Li2CrO4 (Cmcm), neutral O vacancy (2-fold site), 28-atom cell | DFT (PBEsol) | net spin moment of the cell 2 μB | largest spin moment on one atom 0.941 μB